r2SCAN+U with independent particles and r2SCAN+U's gap, at long wavelengths run on trigonal K3V3O8 (potassium vanadium oxide) (P-3m1), gap: own, wavelength: 589, thickness: 500 finished: long-wavelength refractive index (IPA) = 2.116, independent-particle birefringence Δn in the long-wavelength limit = 0.010
DFT-r2SCAN run on tetragonal SrTiN2 (strontium titanium nitride) (P4/nmm) finished: density ρ = 4.68 g cm⁻³, energy relative to the most stable decomposition products = -134 meV/atom, cohesive energy of the solid = 5.62 eV/atom
DFT-r2SCAN run on cubic GaAl3P4 (gallium aluminum phosphide) (P-43m) finished: shear modulus of elasticity = 53 GPa, Young's modulus (Y) = 133 GPa
HSE06+D3 run on trigonal Mo2Te3Se (P3m1) finished: average volume per atom = 21.8 Å³ per atom
Meep, on r2SCAN+U with the gap of HSE06 run on monoclinic Cu6Mn9O20 (copper manganese oxide) (C2/m), gap: HSE06, wavelength: 365, period: 100, width: 30, height: 150 finished: WGP extinction ratio at 365 nm = 10.3 dB, transmission of the wire grid at 365 nm = 71 %
DFT-r2SCAN run on orthorhombic Ba4P2O (110) (Cmce) finished: E_surf = 0.55 J m-2
DFT-r2SCAN run on tetragonal MgV4Ru5 intermetallic (P4/mmm) finished: √⟨v_F²⟩ = 3.07 10⁵ m/s, a-axis plasma energy ħω_p = 4.33 eV, b-axis plasma frequency = 4.33 eV, c-axis plasma frequency = 1.59 eV
DFT-r2SCAN run on rhombohedral Y2Mn5Co12 intermetallic (R-3m) finished: ⟨ε2^inter⟩ (λ = 800–2500 nm) = 43.6, spectrally averaged (700–1350 nm) volume-normalised absorption of a small nanosphere in water = 4.6 μm² per μm³, spectrally averaged (400–700 nm) volume-normalised absorption of a small nanosphere in water = 13.5 μm² per μm³
DFT-r2SCAN run on tetragonal CdBeGe2N4 (103) (I-4) (remark: may be polar) finished: E_surf = 1.90 J m-2
Meep, on r2SCAN run on tetragonal Mn5ZnGa4 intermetallic (P4/mmm) finished: WGP extinction ratio at 193 nm = 20.3 dB, transmission of the wire grid at 193 nm = 34 %
DFT-r2SCAN run on Ti5Ru (P4/mmm), (110) surface finished: work function φ = 4.20 eV
phonons at Γ and the response to a field (r2SCAN) run on Mg(OH)F (Pnma) finished: static dielectric constant used in AMSET = 5.9, ħω_po = 74 meV
DFT-r2SCAN run on tetragonal LaSnO (lanthanum tin oxide) (P4/nmm) finished: heat of formation = -2.33 eV/atom
isotropic Eliashberg theory in r2SCAN run on tetragonal Sc4SiSe3 (I4/mmm) finished: superconducting critical temperature Tc (isotropic Migdal–Eliashberg, r2SCAN, with any spin–orbit coupling correction) = 0.0 K
DFT-r2SCAN run on orthorhombic ZnGaSnSb3 (zinc gallium tin antimonide) (Imm2) (remark: only rough, in a semimetal) finished: plasma frequency anisotropy ωp,mid/ωp,max along the principal axes = 0.75
DFT-r2SCAN run on tetragonal LaAuSb2 (lanthanum gold antimonide) (P4/nmm) finished: bulk modulus = 70 GPa
Boltzmann equation in r2SCAN+U run on monoclinic MoSi2O6 (C2/c) (remark: without scattering by spins) finished: ratio of κph along the most conductive direction to that along the least conductive (300 K, Boltzmann equation, r²SCAN+U) = 1.87, lowest directional κL at 300 K (r2SCAN+U, phonon BTE) = 3.43 W/(m·K), average lattice thermal conductivity at 300 K (r2SCAN+U) = 4.73 W/(m·K)
r2SCAN+rVV10 run on monoclinic PSe2 (P21) finished: lattice thermal conductivity along the a axis at 300 K from the Boltzmann transport equation with r2SCAN = 0.98 W/(m·K), κL along b at 300 K (r2SCAN, phonon BTE) = 0.67 W/(m·K), κph ∥ c (300 K, BTE, r2SCAN) = 0.96 W/(m·K), thermal-conductivity-weighted median phonon mean free path at 300 K from r2SCAN BTE calculations = 19.6 nm, isotopically pure average lattice thermal conductivity at 300 K (r2SCAN, BTE) = 0.91 W/(m·K), Γ_4ph/Γ_total of heat-carrying phonons at 300 K (r2SCAN, BTE) = 7.8 %
r2SCAN+D4 run on 1T-platinum diselenide (P-3m1) finished: magnetic moment = 0.00 μ_B/atom
optB86b-vdW run on tetragonal Nb3Se2 (niobium selenide) (I4/mmm) finished: exfoliation energy per unit area = 30.3 meV/Å²
DFT-r2SCAN run on BiAsO4 (I41/a) finished: maximum directional lattice thermal conductivity at 300 K from the Boltzmann transport equation with r2SCAN = 2.91 W/(m·K)
DFT-r2SCAN run on cubic Ni24Pt5 intermetallic (I-43m) finished: density ρ = 11.89 g cm⁻³, energy relative to the most stable decomposition products = 73 meV/atom, cohesive energy of the solid = 4.82 eV/atom, D(EF) = 1.20 per eV per atom
DFT-r2SCAN run on WAl5 (P6322), (21-30) surface finished: E_surf = 1.71 J m-2
BSE on r2SCAN run on rhombohedral MgIn2N2 (magnesium indium nitride) (R-3m) finished: N K-edge linear dichroism = 2.78 Mb, Bethe-Salpeter exciton binding energy Eb of the first N 1s absorption peak = -1.3 eV
Meep, on r2SCAN with the gap of HSE06 run on rhombohedral Nd6RuO12 (neodymium ruthenium oxide) (R-3) finished: WGP extinction ratio at 248 nm = 2.7 dB, transmission of the wire grid at 248 nm = 89 %
r2SCAN, with independent particles run on orthorhombic SrAgGe2 (strontium silver germanide) (Pnma) finished: Im(ñ) of the film at 365 nm = 2.62, film refractive index at 365 nm = 2.69
DFT-r2SCAN run on trigonal BaRuTeO6 (P312) finished: thermal-conductivity-weighted median phonon mean free path at 300 K from r2SCAN BTE calculations = 22.8 nm, Γ_4ph/Γ_total of heat-carrying phonons at 300 K (r2SCAN, BTE) = 5.6 %
HSEsol run on rhombohedral Ba2AsCl (R-3m) (remark: without LO-TO splitting) finished: highest Γ-point phonon frequency = 154 cm^-1
DFT-r2SCAN run on orthorhombic Er4BSe3 (Cmmm) finished: average volume per atom = 22.1 Å³ per atom
DFT-r2SCAN run on hexagonal Ba3Co(CN)3 (P63/m) finished: shear modulus of elasticity = 25 GPa, Young's modulus (Y) = 66 GPa
phonons at Γ and the response to a field (r2SCAN) run on rhombohedral Ca3SnSe4 (calcium tin selenide) (R-3m), temperature: 600, bands: hse06, carriers: electrons, doping: 19 finished: static dielectric constant used in AMSET = 27.4, ħω_po = 22 meV
r2SCAN+rVV10 run on monoclinic MnSb2Se4 (C2/m) finished: shear modulus of elasticity = 13 GPa, Young's modulus (Y) = 33 GPa